[PBEsol+SOC] Ba3IrO6 [Fm-3m, no. 225]: net spin moment = 0.19 μB/atom